{"formula": "(110) monoclinic Nb₄W₃Mo₄ surface", "sg": "No. 12", "case": "8.9-Å-thick slab", "xc": "r2SCAN", "D(E) averaged from about 0.2 eV below to about 0.2 eV above E_F [states/eV per atom]": 0.723}
{"formula": "tetragonal TiW₈", "sg": "No. 139", "xc": "PBEsol", "atomic volume [A^3/atom]": 15.6}